With DFT (PBEsol), we obtain for the band of the antisymmetric Si-C stretch of C bonded to four Si (mixed with the rock of SiH3 bonded to C; the higher in wavenumber of 2 such; 2 modes per cell) at the reacting site after the step Si2H6(g) → SiH3* + SiH3* (at the two atoms of one dimer (bare Si and bare C)) on Si(001)-2×1 with adsorbed H on all spectator sites (slab model with a cell area of 2.4 nm²) (remark: the product may have lower forms) an average bond length for the stretching mode of 1.968 Å.